With PET-OMat-S (machine-learned potential), we obtain for Ag2CuTi (P4/mmm) (at 16 GPa) a mean atomic volume of 14.7 Å³/atom.